Calculated properties

Compound	Space group	Case	lab value	Method	Remark	Result
PdNi5	#189	(10-10) surface, 15.1 Å film	-	HSE12s	-	N(E) within ~0.2 eV of E_F 0.233 states/eV per atom; spin polarization ratio near the Fermi energy -8.65 %; maximum atom-resolved spin moment 1.042 μB
IrNiO4	-	thin film exposing the (001) face, about 10 Å thick (on the ordered crystal's own axes)	-	MS1	doubtful	WF 6.0 eV
In3Ga2As2Sb3	R3m	(11-20) surface, 4.4 Å film	-	DFT (PBEsol)	-	calculated bandgap energy 1.2 eV
cubic ZrC	-	substitutional iridium impurity at the zirconium site (IrZr), 1 in 16	-	DFT (PBEsol)	-	unit cell dimension a 4.644 Å; mean distance between the dopant and its 6 nearest neighbours 2.306 Å; atomic volume change ΔΩ/Ω_0 -1.585 %
MgIrLiZn	#22	-	-	RPA@r2SCAN	doubtful: the cell and its end members may not have kept one structure	ΔH_mix relative to MgIrZn2 (I4/mmm) and MgIrLi2 (I4/mmm) -38.81 meV/atom
Mn2Au3Al	P4mm	Cd substituting for Au (next to 4 Al, 1 Au and 5 Mn), 1 in 12	-	DFT (PBEsol)	-	substitution energy E_sub 1.1 eV
Fe5Al6	#71	(001) surface, 5.9 Å film	-	HISS	-	N(E) within ~0.2 eV of E_F 0.233 states/eV per atom; spin polarization ratio near the Fermi energy -16.96 %; maximum atom-resolved spin moment 2.825 μB
HfNb2Se6	-	substitutional tantalum impurity at the niobium site (TaNb) in a sheet, 1 in 6	-	r2SCAN+SOC	doubtful: it includes the strain energy of another functional's geometry	substitution energy E_sub -0.3 eV
zinc-blende BeO	-	-	BeO (P63mc): formation enthalpy = -610 kJ/mol (298 K)	HSE06 hybrid DFT	-	enthalpy of formation -2.9 eV atom⁻¹
K2Na2ThO4	C2/m	(001) surface, 7.1 Å film	-	rMS-RPBEl	-	conduction band minimum below the vacuum level 0.8 eV
Zr2TiCo2Si3	#36	-	-	MACE-MPA-0 (machine-learned potential)	-	modulus of rigidity (Hill average) 87.27 GPa; E_VRH 222.5 GPa; ω_max(Γ) of the simulation cell 420.1 cm^-1; ΔH_mix relative to Zr3Co2Si3 (Cmcm) and Ti3Co2Si3 (Cmcm) 8.745 meV/atom; Poisson's ratio (Voigt–Reuss–Hill average) 0.275; longitudinal wave speed c_L in a polycrystal 6.831 km s⁻¹
Mg2Pt5AsP	P4mm	-	-	LAK	-	N(E) within ~0.4 eV of E_F 0.338 states/eV per atom